Calculated properties

Compound, Space group, Case, Method, Result
Na3TaNb2O9 (sodium tantalum niobium oxide), "Cm, monoclinic", -, PBE, computed energy gap 2.18 eV
Sr2ZrRuO6, P4/mmm, started as P4/mmm, PBE, volume 13.5 Å^3/atom
ordered InP0.5As0.5, "R3m, rhombohedral", -, MS2, volume 27.0 Å^3/atom
Co2GePt2Si3, "Pm, monoclinic", -, PBEsol, density of electronic states g(E) within roughly 0.2 eV on either side of the Fermi level 0.238 states/eV per atom
GeSeSn2Te2, "P-3m1, trigonal", -, HSE06, computed energy gap 0.26 eV
InGa2AlO6 (indium gallium aluminum oxide), "R3, rhombohedral", -, GW (G0W0 from PBE), computed energy gap 4.42 eV
CsTe2S6, R-3m, -, PBEsol, formation enthalpy 0.00 eV per atom
MoTe2, -, sheet, rev-vdW-DF2, direction-averaged hole mass mh (harmonic mean) 0.700 m_e